Simulation summary

Calculations on As1 Nb2 O10 Sb1 in Pm, monoclinic (+1.2% biaxial strain in the (001) plane) with r²SCAN yield a longest distance from As to its first shell of neighbours of 2.115 Å and a strain normal to the (001) plane of -0.469 %.
Calculations on FeAsS in P21/c (-2% biaxial strain in the (100) plane) with LDA yield a longest distance from As to its first shell of neighbours of 2.365 Å and a strain normal to the (100) plane of 0.753 %.
Calculations on As1 Cu1 Mn1 in Pmm2, orthorhombic (-0.5% biaxial strain in the (001) plane) with PBEsol yield a longest distance from As to its first shell of neighbours of 2.608 Å and a strain normal to the (001) plane of 0.285 %.
With PBEsol, we obtain for As1 Nb3 P2 in Cm, monoclinic (+3% biaxial strain in the (001) plane) a longest distance from As to its first shell of neighbours of 2.635 Å and a strain normal to the (001) plane of -2.394 %.
With PBEsol, we obtain for ordered InP0.75As0.25 in Amm2, orthorhombic (-1% uniaxial strain along [001]) a longest distance from As to its first shell of neighbours of 2.609 Å and a mean transverse strain of 0.359 %.
Calculations on As4 Ca3 Zn4 in Immm, orthorhombic (at 10 GPa) with PBEsol yield a longest distance from As to its first shell of neighbours of 2.896 Å and a change in volume of -11.41 %.
With PBEsol, we obtain for As1 Ga1 Sc1 V1 in Pmn21, orthorhombic (at 12 GPa) a longest distance from As to its first shell of neighbours of 3.142 Å and a change in volume of -7.866 %.
With PBEsol, we obtain for NbWAsP3 in Cm (-1.2% biaxial strain in the (001) plane) a longest distance from As to its first shell of neighbours of 2.839 Å and a strain normal to the (001) plane of 0.961 %.
With PBEsol, we obtain for AlBAs2 in Cm (+0.5% biaxial strain in the (001) plane) a longest distance from As to its first shell of neighbours of 2.606 Å and a strain normal to the (001) plane of -0.287 %.
Calculations on ordered GaAs0.5Sb0.5 in Pmc21, orthorhombic (+2% uniaxial strain along [100]) with PBE yield a longest distance from As to its first shell of neighbours of 2.551 Å and a mean transverse strain of -0.444 %.
Calculations on As2 Fe2 Li1 Zn1 in Pmma, orthorhombic (+2% biaxial strain in the (001) plane) with PBEsol yield a longest distance from As to its first shell of neighbours of 2.832 Å and a strain normal to the (001) plane of -1.407 %.
With PBE+D3(BJ), we obtain for InTaAs2Cl2 in Pm (-1.6% biaxial strain in the (001) plane) a longest distance from As to its first shell of neighbours of 2.668 Å and a strain normal to the (001) plane of 0.690 %.
Calculations on ordered In0.6Ga0.4As in Cm, monoclinic (-1% biaxial strain in the (100) plane) with PBE yield a longest distance from As to its first shell of neighbours of 2.684 Å and a strain normal to the (100) plane of 0.686 %.
Calculations on As1 B3 O6 in C2, monoclinic (+1% uniaxial strain along [001]) with r²SCAN yield a longest distance from As to its first shell of neighbours of 1.769 Å and a mean transverse strain of -0.024 %.
With PBE, we obtain for ordered BaAl2As0.5P1.5 in P21, monoclinic (-1% uniaxial strain along [100]) a longest distance from As to its first shell of neighbours of 2.569 Å and a mean transverse strain of 0.365 %.
Calculations on ordered NbAs0.125P0.875 in C2, monoclinic (+1% uniaxial strain along [100]) with PBE yield a longest distance from As to its first shell of neighbours of 2.602 Å and a mean transverse strain of -0.219 %.
With r²SCAN, we obtain for Ag3As in Pmm2 (+1% biaxial strain in the (001) plane) a longest distance from As to its first shell of neighbours of 3.018 Å and a strain normal to the (001) plane of -1.384 %.
Calculations on InGa2AlAs4 in Cm (+0.75% uniaxial strain along [001]) with LDA yield a longest distance from As to its first shell of neighbours of 2.603 Å and a mean transverse strain of -0.192 %.
With PBE, we obtain for Al1 As1 In2 Sb2 in Imm2, orthorhombic a longest distance from As to its first shell of neighbours of 2.718 Å.
Calculations on ordered In0.5Ga0.25Al0.25P0.5As0.5 in Pm, monoclinic (+1.2% biaxial strain in the (010) plane) with PBE yield a longest distance from As to its first shell of neighbours of 2.690 Å and a strain normal to the (010) plane of -0.714 %.
Calculations on ordered GaP0.5As0.5 in Cmm2, orthorhombic (-2% uniaxial strain along [100]) with PBEsol yield a longest distance from As to its first shell of neighbours of 2.444 Å and a mean transverse strain of 0.457 %.
Calculations on ordered In0.5Ga1.5NAs in Pm, monoclinic (at 8 GPa) with PBE yield a longest distance from As to its first shell of neighbours of 2.588 Å and a change in volume of -7.761 %.
With PBEsol, we obtain for As1 Cd1 Mg2 P1 in Pmm2, orthorhombic (-2.4% uniaxial strain along [010]) a longest distance from As to its first shell of neighbours of 2.763 Å and a mean transverse strain of 0.627 %.
Calculations on As in Cmce (+3% uniaxial strain along [001]) with PBE+D3(BJ) yield a longest distance from As to its first shell of neighbours of 2.506 Å and a mean transverse strain of -0.591 %.